DFT results

Calculations on a H–H defect pair (H_i–H_i) in alpha-SnO (charge +2, C1 symmetry, local vibrational mode: the highest of 6, mainly a stretch of O-H) with DFT (r2SCAN) (remark: the structure may be metastable in r2SCAN; the neighbours' giving way would lower it by roughly 2%) yield an anharmonic fundamental frequency in the independent-mode approximation of 3124 cm⁻¹, an anharmonic v = 0 → 2 transition wavenumber of 5956 cm⁻¹, an anharmonic fundamental wavenumber with deuterium substituted for hydrogen of 2329 cm⁻¹, an anharmonicity-corrected H/D isotopic wavenumber ratio of 1.341 and a relative anharmonic shift from the harmonic wavenumber of -7.7 %.
With DFT (r2SCAN), we obtain for a H–N defect pair (H_i–N_O) in polar orthorhombic HfO2 (space group Pca2_1, no. 29) (charge +2, at a 3-fold site of O, C1 symmetry, local vibrational mode: the highest of 4, mainly a stretch of N-H) an anharmonic fundamental frequency in the independent-mode approximation of 3275 cm⁻¹, an anharmonic v = 0 → 2 transition wavenumber of 6393 cm⁻¹, an anharmonic fundamental wavenumber with deuterium substituted for hydrogen of 2421 cm⁻¹, an anharmonicity-corrected H/D isotopic wavenumber ratio of 1.353 and a relative anharmonic shift from the harmonic wavenumber of -4.4 %.